gas-phase reaction Al(CH3CH(CH3)O)(CH3)2 + SiCl(OSiH3)3 → Al(CH3CH(CH3)O)(CH3)Cl + Si(CH3)(OSiH3)3, second reactant: a molecular model of a chloride; surface modeled: silica by ωB97X-D3(BJ) => distance between the newly bonded Al and Cl atoms in the first product 2.11 Å, MBO of the newly formed Al–Cl bond in product 1 1.14, Hirshfeld stockholder charge on the first product's aluminum atom 0.60 e, d(Si–C) of the new bond in the second product 1.84 Å, MBO(Si–C) for the new bond in the second product 1.22, net charge on the second product's reaction-site silicon from Hirshfeld population analysis 0.57 e
a-In–Ga–Zn–O with cation ratio In:Ga:Zn = 1:4:1, Ga atom (neighbours O at 1.83, 1.89 and 1.91 Å; H at 1.55 Å; nearest metal Zn at 3.12 Å; 1.55 Å from the defect) at an O vacancy with one H 2.5 Å away (charge +1; as H on metal; the missing O was bonded to 3 Ga; the metals nearest to the vacant site are Ga at 1.8 Å, Ga at 2.2 Å, Ga at 2.3 Å, Zn at 2.8 Å and Ga at 3.1 Å) by HSE06 on r2SCAN geometries (remark: such values missed their lab check; a learned potential made the glass) => ⁷¹Ga quadrupolar coupling constant C_Q -27.7 MHz, EFG tensor asymmetry 0.67
wurtzite GaN, (Li_{Ga}–Li_{i}) defect complex, charge +1, spin 1, about Cs symmetry, nucleus: Ga with 4 N at 1.93 to 1.94 Å, 1.94 Å from the atom with the most spin by HSE06 hybrid DFT (remark: the isotropic part lacks core polarization) => ⁶⁹Ga isotropic hyperfine coupling -46.2 MHz, b(⁶⁹Ga) (axial hf term, A∥ = a + 2b) 0.75 MHz
SiH2(NEt2)2 adsorbed on 4H-SiC(0001), with one H on each top Si atom, coverage 0.64 per nm², intact by rev-vdW-DF2//r2SCAN+rVV10 (remark: not checked against measurements) => binding energy to the surface (negative if bound) -0.49 eV
Al2Pt [Fm-3m, #225], vacancy-mediated migration of palladium, on Al's site, paired with a vacancy of Al by RPBE on r2SCAN geometries (remark: the same calculation in r2SCAN missed its lab check) => activation energy of diffusion at a fixed vacancy concentration 0.76 eV
fluorinated wurtzite ZnO(10-10), with 11.9 F per nm², surface Zn atom (bonded to O and F, and to C of the adsorbate; 0.1 Å below the adsorbate-free surface's top heavy atom) beside reacted InMe3 (split into C2H6In (on F and O) and CH3 (on Zn)), coverage 0.75 per nm² by PBEsol ΔSCF on r2SCAN+rVV10 geometries (remark: its lab check passed, but had no case like this; the surface is metastable, as it has a lower form; other products may be lower) => XPS chemical shift of Zn 2p3/2 from the substrate component 0.65 eV
BP [F-43m], (100) surface, 18.1 Å slab, cut between atomic planes 1.13 Å apart, with P outermost on one side and B on the other, reconstructed in a cell of 3.21 × 6.41 Å, on the side cut with B outermost, for the P atom 0.71 Å below the outermost atom by r2SCAN meta-GGA (remark: may depend on the slab's thickness) => Bader effective charge Q -0.99 e, nearest P–B separation 1.898 Å
gas-phase ligand exchange Ir(Me-amd)(CO)2 + AlH3 → IrH(CO)2 + AlH2(Me-amd), Me-amd: N,N'-dimethylacetamidinate by transition-state theory with Eckart tunneling on ωB97M-V//ωB97X-D3(BJ) (remark: not checked against measurements; in ωB97M-V at 300 °C it's limited by collisions, so only an upper bound; one step's saddle wasn't found in DFT; part of the path wasn't followed, so the barrier may be higher; overstated, as the saddle lies below the reactants; the pair may be trapped as a complex) => base-10 logarithm of the limiting high-pressure rate constant k∞ in cm³ molecule⁻¹ s⁻¹ at 100 °C -9.4, base-10 logarithm of the limiting high-pressure rate constant k∞ in cm³ molecule⁻¹ s⁻¹ at 200 °C -9.3, base-10 logarithm of the limiting high-pressure rate constant k∞ in cm³ molecule⁻¹ s⁻¹ at 300 °C -9.3, base-10 logarithm of the limiting high-pressure rate constant k∞ in cm³ molecule⁻¹ s⁻¹ at 400 °C -9.2
AlAs [F-43m, #216], B on Al's site at the Al core of the perfect 60° dislocation, Burgers vector 1/2⟨110⟩, line along ⟨110⟩, glide plane (111), core structure: glide set, with a 5/7 ring and a single period, one defect per 16.1 Å of line by r2SCAN meta-GGA => nearest-neighbour distance of B in the bulk, charge state 0 2.17 Å, Löwdin partial charge of B in the bulk for the 0 charge state -0.33 e, relaxation volume in the bulk, charge state 0 -20.9 Å³
Ge-I, (As_{Ge}–C_{Ge}) defect complex, at the measured lattice, charge -1, C3v symmetry, atom: the defect's C, with 3 Ge as neighbours by r2SCAN meta-GGA (remark: the cell may be too small; may depend on the cell's size and k-points) => on-site IFC along the stiffest principal axis (rest of the lattice fixed) 18.3 eV/Å², self-force constant along the middle principal axis with the rest of the lattice frozen 18.2 eV/Å², on-site force constant along the softest direction (all other atoms fixed) 1.54 eV/Å²
aqueous-phase [Cr(HSO4)(H2O)5]2+, octahedral, quartet, ligand bound by 1 sulfuryl O, protonated at sulfuryl O; ligand, in any protonation state: sulfate by B3LYP-D4/C-PCM with no outer waters => sulfuryl O–Cr bond distance 1.959 Å, shortest Cr–OH2 bond length 1.987 Å, longest Cr–water bond distance 2.019 Å
Si(110) surface whose outermost atoms are each bonded to one terminal H, ordered monolayer of the alkyne C12H5F17 (Si-H* + R-C≡CH → Si-CH=CHR*, R = 1H,1H,2H,2H-perfluorodecyl) by r2SCAN+rVV10 on rev-vdW-DF2 geometries (remark: not checked against measurements; a small difference, which magnifies errors) => grafting energy per additional molecule between grafting densities of 2.39 and 3.19 nm⁻² (negative = favourable) -3.1 eV
monoclinic ZrO2 [P21/c, #14], (Mg_{Zr}–H_{i}) defect complex, charge 0, spin 1/2, about C1 symmetry, nucleus: O with 2 Zr at 2.08 to 2.12 Å and 1 O at 2.35 Å, with the most spin by r2SCAN on HSE06 geometries (remark: this charge is never the stable one) => ¹⁷O quadrupole coupling constant -11.3 MHz, atomic spin population (Voronoi partitioning) 0.654 electrons
cubic GaP, Mo_{Ga} defect, in its lowest form at each charge by HSE06 hybrid DFT (remark: not checked against measurements) => P_min (q = 0), lowest principal value of the elastic dipole tensor Pij (P > 0 for expansion) 0.6 eV, P2 (q = 0), elastic dipole tensor eigenvalue with P1 ≤ P2 ≤ P3 (positive for expansion) 0.6 eV, P1 in the 0 charge state (elastic dipole principal values ordered P1 ≥ P2 ≥ P3, positive for dilatation of the crystal) 2.0 eV
Ag [Fm-3m], Co migration by the vacancy mechanism, on Ag's site, paired with a vacancy of Ag by PBEsol on r2SCAN geometries (remark: the same calculation in r2SCAN missed its lab check on differences between solutes) => activation energy for diffusion including vacancy formation, thermal equilibrium vacancies 1.84 eV, activation energy of diffusion at a fixed vacancy concentration 0.84 eV
corundum-type Ga2O3, Mn_{Ga} defect, charge +1, 3 unpaired electrons, no free-carrier scattering, 1e20 defects/cm³ by r2SCAN + T-matrix and Boltzmann transport (remark: this method missed its lab check on dopants that give free carriers; the defect's scattering is probably a little low; leaves out scattering by the defect's spin or reorientation) => lattice thermal conductivity perpendicular to the c axis at 300 K 15.5 W/(m·K), c-axis lattice thermal conductivity κL at 300 K 16.4 W/(m·K)